DFT results

At the LAK level, InAlN2 in Pm shows a computed largest gap near E_F of 1.831 eV and a computed energy separation between the highest filled and lowest empty states of 1.831 eV. When Al0.5In0.5N (alloy, wurtzite, P63mc) is measured, the optical gap is 2.56 eV (film, sputtered on sapphire, degenerate n-type 10^20-10^21 cm-3, Burstein-Moss shifted).
At the r²SCAN level, a neutral vacant Si site (Va_Si) (site 2 of 2) in V12NiSi3 in Pmmm (32-atom cell) shows a density of states within about 0.4 eV of the Fermi energy of 1.114 states/eV per atom.
According to HSE, the Ni2Au3CuSn6(11-20) surface in P-31m (10.7 Å film) has a computed energy gap of 0.00 eV.
According to HSE, the LaRhPdIn2(100) surface in P4/nmm (4.5 Å film) has a computed energy gap of 0.00 eV.
According to GGA-PBEsol, Cs3Au2Br in P4/mmm has a Debye temperature from elastic constants of 115.9 K.
According to r²SCAN+D3(BJ)-ATM, 1T-vanadium(IV) selenide in P-3m1 has a density of states within about 0.4 eV of the Fermi energy of 0.580 states/eV per atom, a spin polarisation near the Fermi level of 78.14 % and a maximum local spin moment of 1.301 Bohr magnetons.
At the r²SCAN+SOC level, the Cu3Au-type TiIr3(311) surface (4.6 Å film) (remark: doubtful: it includes the strain energy of another functional's geometry) shows a surface formation energy of 3.23 J/m2.
According to PBEsol+U, a Pt-for-Ni substitution (Pt_Ni) (site 1 of 2) in SrNi4O8 in R-3m (1 in 8) has a total magnetic moment per cell of 4 Bohr magnetons and a maximum local spin moment of 1.733 Bohr magnetons.
According to PBEsol+DMFT, V2MoCo in Fm-3m has a maximum long-time d-shell magnetic moment in the paramagnetic phase of 0.501 Bohr magnetons and a maximum equal-time d-shell moment of 1.865 Bohr magnetons.
According to HSE, a neutral vacant Al site (Va_Al) (4-fold site) in Sr2Au4Al3Ge in P-4m2 (40-atom cell) has a density of states within about 0.4 eV of the Fermi energy of 0.341 states/eV per atom.
According to HSE, Zn2OSe in I-42d has a formation energy of -1.11 eV per atom.
According to MACE-MPA-0 (machine-learned potential), Se substituting for P in LaPd5P in P4/mmm (1 in 4) has an energy of substitution of 1.04 eV.
According to GGA-PBEsol, the SrHfB2C2(11-20) surface in P-3m1 (5.9 Å film) has a surface formation energy of 1.41 J/m2.
According to DFT-LDA, the Y3AsS2(11-20) surface in P-3m1 (9.8 Å film) (remark: doubtful: it includes the strain energy of another functional's geometry) has a surface formation energy of 1.37 J/m2.
At the rev-vdW-DF2 level, a neutral native Ge interstitial (Ge_i) in Ge3Si2 in Imm2 (30-atom cell, Ge-rich) (remark: doubtful: it includes the strain energy of another functional's geometry) shows a formation energy E_f of 3.88 eV.
At the GGA-PBEsol level, Y3Sc2 in C2/c shows a B_0 of 47 GPa.
At the BEEF-vdW level, a Pt-for-Co substitution (Pt_Co) in TaNbRu5Co in P4/mmm (1 in 4) shows a density of states within about 0.4 eV of the Fermi energy of 1.068 states/eV per atom.
According to r²SCAN+D3(BJ)-ATM, Ru7SSi8 in P1 (far pair) has a pair binding energy (negative = bound) of -0.528 eV.
According to r²SCAN, a Ni-for-Co substitution (Ni_Co) in MnCo2CSn in P4/mmm (1 in 12) has a density of states within about 0.4 eV of the Fermi energy of 0.566 states/eV per atom, a spin polarisation near the Fermi level of -34.38 %, a total magnetic moment per cell of 26.72 Bohr magnetons and a maximum local spin moment of 2.785 Bohr magnetons.
According to GGA-PBEsol, the (100) surface of Y4Ga2O in I4/mmm (9.0 Å film) (remark: doubtful: the cells may differ in a second way, such as a distortion that only some of them made, so their differences needn't come from the stated change) has a surface formation energy of 1.15 J/m2.
At the GGA-PBEsol level, the Hf2NbC3(001) surface in I4/mmm (13.6 Å film) shows a surface formation energy of 1.91 J/m2.
According to GGA-PBEsol, a neutral vacant I site (Va_I) (site 1 of 2) in NbOBrI2 in C2 (30-atom cell) has a total magnetic moment per cell of 1 Bohr magnetons.
According to r²SCAN, TiNi12 in I4/mmm has a density of states within about 0.4 eV of the Fermi energy of 1.285 states/eV per atom, a spin polarisation near the Fermi level of -62.75 % and a maximum local spin moment of 0.635 Bohr magnetons.
According to GGA-PBEsol, a Se-for-Te substitution (Se_Te) (site 1 of 2) in Pd13Te3 in Fd-3m (1 in 6) has an energy of substitution of 0.37 eV.